Calculated properties

At the r²SCAN+rVV10 level, the short-circuited CoSi$_2$/o-Hf$_{0.5}$Zr$_{0.5}$O$_2$/CoSi$_2$ heterostructure (polar Pca2_1 phase, Si-terminated electrodes, all layers (111)-oriented) (ordered-alloy film of 6 cation layers, fluorite-structure CoSi$_2$ strained to the film lattice, monodomain with sharp interfaces, polarization relative to the cubic fluorite phase) (remark: not checked against measurements) shows a lower principal epitaxial strain of the electrode on the film (tensile positive) of -4.9 % and a maximum principal strain of the electrode matched to the film (tensile positive) of -2.4 %. At the r²SCAN+rVV10 level, a short-circuited TiN(111)/Al$_{0.67}$Sc$_{0.33}$N(0001)/TiN(111) capacitor with a wurtzite film and Ti-terminated electrodes (8 cation planes thick, ordered alloy with zigzag chains of the rarer cation, at +2% biaxial strain, rock-salt TiN strained to fit the film, abrupt single-domain model) (remark: not checked against measurements) shows a lower principal epitaxial strain of the electrode on the film (tensile positive) of -3.7 % and a maximum principal strain of the electrode matched to the film (tensile positive) of -3.2 %. According to r²SCAN+rVV10, a polar tetragonal (P4mm) PbTiO$_3$(001) slab between the (001) faces of two short-circuited platinum electrodes (9 cation planes thick, ending in PbO, fcc Pt strained to fit the film, abrupt single-domain model) (remark: not checked against measurements) has a lower principal epitaxial strain of the electrode on the film (tensile positive) of -1.4 % and a maximum principal strain of the electrode matched to the film (tensile positive) of -1.4 %. At the r²SCAN+rVV10 level, a shorted capacitor of tetragonal (P4mm) BaTiO3 (001) between Pd(001) electrodes (17 cation planes thick, ending in BaO, fcc Pd strained to fit the film, abrupt single-domain model) (remark: not checked against measurements) shows a lower principal epitaxial strain of the electrode on the film (tensile positive) of 1.7 % and a maximum principal strain of the electrode matched to the film (tensile positive) of 1.7 %. According to r²SCAN+rVV10, a P4mm BaTiO$_3$(001) slab between two SrO-terminated SrRuO$_3$(001) electrodes held at the same potential (film: 25 cation layers, termination: TiO$_2$, electrodes: SrRuO$_3$ (cubic perovskite) strained to the film, model: abrupt single-domain) (remark: not checked against measurements) has a lower principal epitaxial strain of the electrode on the film (tensile positive) of 1.2 % and a maximum principal strain of the electrode matched to the film (tensile positive) of 1.2 %. At the r²SCAN+rVV10 level, a metal–ferroelectric–metal stack (P4mm BaTiO$_3$ (001) film, TiN (001) electrodes, short-circuited) (16 cation planes thick, ending in TiO2 below and BaO above, rock-salt TiN strained to fit the film, abrupt single-domain model) (remark: not checked against measurements) shows a lower principal epitaxial strain of the electrode on the film (tensile positive) of -6.1 % and a maximum principal strain of the electrode matched to the film (tensile positive) of -6.1 %. At the r²SCAN+rVV10 level, a shorted metal-insulator-metal capacitor with NiAl(110) electrodes and a wurtzite AlN(0001) dielectric (8 cation layers thick, CsCl-type NiAl strained to match the film, abrupt interfaces, single domain) (remark: not checked against measurements) shows a lower principal epitaxial strain of the electrode on the film (tensile positive) of -6.0 % and a maximum principal strain of the electrode matched to the film (tensile positive) of -4.1 %. At the r²SCAN+rVV10 level, the short-circuited W(110)/Pca2_1-Hf$_{0.5}$Zr$_{0.5}$O$_2$(001)/W(110) heterostructure (8-cation-plane ordered alloy film, ε$_{biaxial}$ = -2%, W (bcc) strained to match, abrupt contacts, single-domain state, P vs. cubic fluorite) (remark: not checked against measurements) shows a lower principal epitaxial strain of the electrode on the film (tensile positive) of -1.7 % and a maximum principal strain of the electrode matched to the film (tensile positive) of 0.1 %.